DFT results

Within HSE06 hybrid DFT, a beryllium-for-silicon substitution paired with a magnesium-for-silicon substitution in 4H-SiC (#186) (lowest-energy configuration for each charge state) (remark: the spin is unsure; not checked against measurements) is found to have a lowest eigenvalue of the elastic dipole tensor in charge state -1, with the Fermi level at the VBM (positive for lattice expansion) of -4.2 eV, an elastic dipole tensor, middle principal component, q = -1, EF at VBM, positive if the defect expands the lattice of 9.8 eV and a maximum principal elastic dipole, charge -1, EF − E_VBM = 0 (positive for expansion) of 18.7 eV.
Within HSE06 hybrid DFT, a nitrogen-for-oxygen substitution paired with an yttrium-for-hafnium substitution in zircon-type HfSiO4 (lowest-energy configuration for each charge state) (remark: the supercell may bias an open shell's anisotropy; not checked against measurements) is found to have a P_min (q = 0), lowest principal value of the elastic dipole tensor Pij (P > 0 for expansion) of 12.8 eV, a median of the three elastic dipole tensor eigenvalues for the defect with charge 0 (positive when the crystal tends to expand) of 16.8 eV and a P1 in the 0 charge state (elastic dipole principal values ordered P1 ≥ P2 ≥ P3, positive for dilatation of the crystal) of 19.8 eV.
A calcium-for-aluminum substitution paired with a nitrogen-for-oxygen substitution in alpha-Al2O3 (#167) (lowest-energy configuration for each charge state) was studied in DD-r2SCAN (remark: the pair may not be bound; not checked against measurements), where its lowest eigenvalue of the elastic dipole tensor in charge state -2, with the Fermi level at the VBM (positive for lattice expansion) equals 11.6 eV, its elastic dipole tensor, middle principal component, q = -2, EF at VBM, positive if the defect expands the lattice equals 38.3 eV and its maximum principal elastic dipole, charge -2, EF − E_VBM = 0 (positive for expansion) equals 39.1 eV.
A zirconium-for-silicon substitution paired with an interstitial fluorine atom in low quartz (SiO2) (lowest-energy configuration for each charge state) was studied in DD-r2SCAN (remark: the supercell may bias an open shell's anisotropy; not checked against measurements), where its P_min (q = 0), lowest principal value of the elastic dipole tensor Pij (P > 0 for expansion) equals -0.6 eV, its median of the three elastic dipole tensor eigenvalues for the defect with charge 0 (positive when the crystal tends to expand) equals 8.8 eV and its P1 in the 0 charge state (elastic dipole principal values ordered P1 ≥ P2 ≥ P3, positive for dilatation of the crystal) equals 11.3 eV.
An interstitial ruthenium atom in cubic diamond (C) (at the energy minimum of the migration path) was studied in DFT (PBEsol) (remark: a rival form or path lies close; the same calculation in r2SCAN missed its lab check), where its P_min (q = 0), lowest principal value of the elastic dipole tensor Pij (P > 0 for expansion) equals 43.0 eV, its median of the three elastic dipole tensor eigenvalues for the defect with charge 0 (positive when the crystal tends to expand) equals 48.0 eV and its P1 in the 0 charge state (elastic dipole principal values ordered P1 ≥ P2 ≥ P3, positive for dilatation of the crystal) equals 92.3 eV.
Within DD-r2SCAN, Cu on Zn's site next to Si on Zn's site in wurtzite ZnO (P63mc) (in its lowest form at each charge) (remark: not checked against measurements) is found to have a lowest eigenvalue of the elastic dipole tensor in charge state +1, with the Fermi level at the VBM (positive for lattice expansion) of -1.4 eV, an elastic dipole tensor, middle principal component, q = +1, EF at VBM, positive if the defect expands the lattice of -0.1 eV and a maximum principal elastic dipole, charge +1, EF − E_VBM = 0 (positive for expansion) of 1.9 eV.
Nb on Hf's site next to Sr on Hf's site in monoclinic HfO2 (P21/c) (in its lowest form at each charge) was studied in DD-r2SCAN (remark: not checked against measurements), where its lowest eigenvalue of the elastic dipole tensor in charge state -1, with the Fermi level at the VBM (positive for lattice expansion) equals 7.7 eV, its elastic dipole tensor, middle principal component, q = -1, EF at VBM, positive if the defect expands the lattice equals 13.8 eV and its maximum principal elastic dipole, charge -1, EF − E_VBM = 0 (positive for expansion) equals 19.4 eV.
Within HSE06 hybrid DFT, a hafnium-for-gallium substitution paired with an interstitial hydrogen atom in monoclinic Ga2O3 (lowest-energy configuration for each charge state) (remark: the pair may not be bound; not checked against measurements) is found to have a lowest eigenvalue of the elastic dipole tensor in charge state +2, with the Fermi level at the VBM (positive for lattice expansion) of 10.1 eV, an elastic dipole tensor, middle principal component, q = +2, EF at VBM, positive if the defect expands the lattice of 14.0 eV and a maximum principal elastic dipole, charge +2, EF − E_VBM = 0 (positive for expansion) of 14.2 eV.
A carbon-for-arsenic substitution paired with a gallium-on-arsenic antisite defect in cubic GaAs (lowest-energy configuration for each charge state) was studied in HSE06 hybrid DFT (remark: the spin is unsure), where its lowest eigenvalue of the elastic dipole tensor in charge state -1, with the Fermi level at the VBM (positive for lattice expansion) equals -14.2 eV, its elastic dipole tensor, middle principal component, q = -1, EF at VBM, positive if the defect expands the lattice equals -7.3 eV and its maximum principal elastic dipole, charge -1, EF − E_VBM = 0 (positive for expansion) equals -4.1 eV.
Within r2SCAN meta-GGA, substitutional platinum paired with substitutional selenium in diamond cubic Si (lowest-energy configuration for each charge state) is found to have a lowest eigenvalue of the elastic dipole tensor in charge state +1, with the Fermi level at the VBM (positive for lattice expansion) of -6.4 eV, an elastic dipole tensor, middle principal component, q = +1, EF at VBM, positive if the defect expands the lattice of 1.3 eV and a maximum principal elastic dipole, charge +1, EF − E_VBM = 0 (positive for expansion) of 10.3 eV.
Interstitial Ca in Cu2O (Pn-3m) (in the lowest form on its migration path) was studied in HSE06 hybrid DFT (remark: a rival form or path lies close; not checked against measurements), where its lowest eigenvalue of the elastic dipole tensor in charge state +2, with the Fermi level at the VBM (positive for lattice expansion) equals 8.4 eV, its elastic dipole tensor, middle principal component, q = +2, EF at VBM, positive if the defect expands the lattice equals 8.5 eV and its maximum principal elastic dipole, charge +2, EF − E_VBM = 0 (positive for expansion) equals 10.2 eV.
Within HSE06 hybrid DFT, a phosphorus-for-nitrogen substitution paired with interstitial gallium in wurtzite GaN (#186) (lowest-energy configuration for each charge state) (remark: not checked against measurements) is found to have a lowest eigenvalue of the elastic dipole tensor in charge state +1, with the Fermi level at the VBM (positive for lattice expansion) of 28.6 eV, an elastic dipole tensor, middle principal component, q = +1, EF at VBM, positive if the defect expands the lattice of 38.7 eV and a maximum principal elastic dipole, charge +1, EF − E_VBM = 0 (positive for expansion) of 54.6 eV.
Within HSE06 hybrid DFT, an aluminum-for-silicon substitution paired with an oxygen vacancy in N2 O1 Si2 (#36) (lowest-energy configuration for each charge state) (remark: not checked against measurements) is found to have a lowest eigenvalue of the elastic dipole tensor in charge state +1, with the Fermi level at the VBM (positive for lattice expansion) of -0.3 eV, an elastic dipole tensor, middle principal component, q = +1, EF at VBM, positive if the defect expands the lattice of 9.4 eV and a maximum principal elastic dipole, charge +1, EF − E_VBM = 0 (positive for expansion) of 11.8 eV.
Within HSE06 hybrid DFT, a copper-for-gallium substitution in zinc-blende GaSb (lowest-energy configuration for each charge state) (remark: not checked against measurements) is found to have a lowest eigenvalue of the elastic dipole tensor in charge state -1, with the Fermi level at the VBM (positive for lattice expansion) of -7.1 eV, an elastic dipole tensor, middle principal component, q = -1, EF at VBM, positive if the defect expands the lattice of -0.5 eV and a maximum principal elastic dipole, charge -1, EF − E_VBM = 0 (positive for expansion) of -0.5 eV.
A vanadium-for-tin substitution in tetragonal rutile SnO2 (lowest-energy configuration for each charge state) was studied in DD-r2SCAN (remark: the supercell may bias an open shell's anisotropy; not checked against measurements), where its lowest eigenvalue of the elastic dipole tensor in charge state -1, with the Fermi level at the VBM (positive for lattice expansion) equals -4.1 eV, its elastic dipole tensor, middle principal component, q = -1, EF at VBM, positive if the defect expands the lattice equals -3.6 eV and its maximum principal elastic dipole, charge -1, EF − E_VBM = 0 (positive for expansion) equals -2.2 eV.
Within HSE06 hybrid DFT, a chlorine-for-oxygen substitution paired with an oxygen vacancy in rutile GeO2 (at the energy minimum of the migration path) (remark: the pair may not be bound; a rival form or path lies close; not checked against measurements) is found to have a lowest eigenvalue of the elastic dipole tensor in charge state +3, with the Fermi level at the VBM (positive for lattice expansion) of 21.1 eV, an elastic dipole tensor, middle principal component, q = +3, EF at VBM, positive if the defect expands the lattice of 26.7 eV and a maximum principal elastic dipole, charge +3, EF − E_VBM = 0 (positive for expansion) of 28.3 eV.
Within DD-r2SCAN, Y on Zr's site next to a vacancy of O in monoclinic ZrO2 (P21/c) (in its lowest form at each charge) (remark: not checked against measurements) is found to have a lowest eigenvalue of the elastic dipole tensor in charge state +1, with the Fermi level at the VBM (positive for lattice expansion) of 3.7 eV, an elastic dipole tensor, middle principal component, q = +1, EF at VBM, positive if the defect expands the lattice of 6.8 eV and a maximum principal elastic dipole, charge +1, EF − E_VBM = 0 (positive for expansion) of 7.7 eV.